Task: estimate the the study of adsorption in HSE06+D4 (starting from r²SCAN's structures) result for a (001)-oriented monoclinic potassium tetratitanate surface [C2/m, No. 12].
Answer: adsorption energy of OH by HSE06+D4 1.91 eV

Task: estimate the HSEsol result for TiSi2O6 [C2].
Answer: formation energy -3.04 eV per atom

Q: What does r²SCAN+rVV10 give for a (01-12)-oriented rhombohedral selenium hexafluoride surface [R-3, No. 148]?
A: The surface energy is 0.11 J/m².

Task: estimate the r²SCAN+D4 result for monoclinic Po2TeSe6 [C2/m, No. 12].
Answer: density 6.38 g/cm³ and energy above competing phases -36 meV/atom

Task: estimate the DFT-r2SCAN result for CaAl2Ge2 [P-3m1].
Answer: density 3.69 g/cm³, energy above competing phases -121 meV/atom and states at Fermi level 0.05 per eV per atom

Task: estimate the the Bethe-Salpeter equation (on r²SCAN's bands) result for CuMg2AlS4 [I-42m].
Answer: binding energy of the lowest singlet exciton by the Bethe-Salpeter equation 0.190 eV, separation of the lowest singlet from the first that isn't dark 0.000 meV and height of the lowest singlet exciton above the lowest triplet 29.5 meV

Task: estimate the r²SCAN+rVV10 result for trigonal Pt2BaO6 [P-31m, No. 162].
Answer: magnetic moment 0.00 μB per atom

Q: What does DFT-r2SCAN give for a (100)-oriented tetragonal NbNa16Rb8Sb7Se32 surface [I-42m, No. 121]?
A: The surface energy is 0.26 J/m².

Q: What does DFT-r2SCAN give for orthorhombic SnAl2O5 [Cmcm, No. 63]?
A: The binding energy of a hydrogen-like donor is 50.6 meV, the orbital radius of a hydrogen-like donor is 11.4 Å and the static permittivity that screens a point charge is 12.8.

Q: What does r²SCAN+U give for HfV2O6 [Pbcn]?
A: The shear modulus is 94 GPa and the Young's modulus is 241 GPa.

Q: What does DFT-r2SCAN give for tetragonal Sn15Pr4Sr [P4/mmm, No. 123]?
A: The shear modulus is 23 GPa and the Young's modulus is 60 GPa.

Q: What does DFT-r2SCAN give for orthorhombic ordered MgTe0.25Se0.5S0.25 [Pmn21, No. 31]?
A: The shear modulus is 17 GPa and the Young's modulus is 45 GPa.

Task: estimate the r²SCAN+rVV10 result for α-CuV2O6 [P-1].
Answer: magnetic moment 0.00 μB per atom

Task: estimate the r²SCAN+rVV10 result for the (10-11) face of niccolite (nickel arsenide) (non-spin-polarized).
Answer: work function 4.96 eV

Q: What does DFT-r2SCAN give for a (121)-oriented tetragonal Ni4Fe surface [I4/m, No. 87] (remark: on (121), next to Fe and Ni)?
A: The energy of H2O's fragments side by side in r2SCAN is -1.06 eV.

Task: estimate the r²SCAN+rVV10 result for NiAs-type magnesium telluride [P63/mmc, No. 194].
Answer: density 4.85 g/cm³, energy above competing phases 23 meV/atom and cohesive energy 3.17 eV/atom
Measurements on MgTe (phase not stated) find a cohesive energy of 571 kJ/mol (heats of formation). Measurements on MgTe (wurtzite, P63mc) find a density of 3.86 g/cm³ (calculated density).

Task: estimate the r²SCAN+rVV10 result for β-lanthanum (non-spin-polarized).
Answer: density 6.43 g/cm³, cohesive energy 4.20 eV/atom and states at Fermi level 1.888 per eV per atom
Experimentally, La (P63/mmc) has a cohesive energy of 431 kJ/mol (atomisation enthalpy). Experimentally, La (β, fcc, Fm-3m) has a density of 6.19 g/cm³.

Q: What does r²SCAN+rVV10 give for PbFCl-type praseodymium oxychloride?
A: The density is 5.66 g/cm³ and the energy above competing phases is -210 meV/atom.

Task: estimate the DFT-r2SCAN result for the (211) surface of Ag3Sn3Ge2P6 [I-43m] (remark: perhaps lowered by a distortion).
Answer: surface energy 0.76 J/m²

Q: What does DFT-r2SCAN give for a (321)-oriented tetragonal Ni4Ti4Ge7 surface [I4/mmm, No. 139] (non-spin-polarized)?
A: The surface energy is 1.58 J/m².

Task: estimate the DFT-r2SCAN result for alpha-sodium molybdate.
Answer: formation energy -2.26 eV per atom
Experiment gives it a formation enthalpy of -1465 kJ/mol (298 K).

Q: What does r²SCAN, against HSE06's band edges give for a potassium interstitial in wolframite-type magnesium molybdate [P2/c, No. 13]?
A: The defect's donor level, below the conduction-band bottom is 0.91 eV and the defect's deepest level, from the nearer band edge is 0.91 eV.

Q: What does r²SCAN+rVV10 give for orthorhombic Sc4KTe6 [Cmcm, No. 63]?
A: The elongation of the equilibrium shape is 1.01, the flatness of the equilibrium shape is 1.113, the share of the equilibrium shape on its main form of face is 40 %, the mean surface energy of the equilibrium shape is 0.49 J/m², the formation energy of a 5 nm particle is -1.264 eV per atom and the sphericity of the equilibrium shape is 0.87.

Task: estimate the DFT-r2SCAN result for orthorhombic In2PdCa [Cmcm, No. 63].
Answer: volume 22.7 Å³ per atom